First-principles data

Heusler SnCo$_2$Ti was studied in DFT-r2SCAN (remark: without LO-TO splitting), where its maximum zone-center phonon frequency (no LO-TO splitting) equals 234 cm^-1.
Within DFT-PBE, CsRbFCl [P4mm] (+1% uniaxial strain along [110]) is found to have an atomic volume of 36 Å3/atom.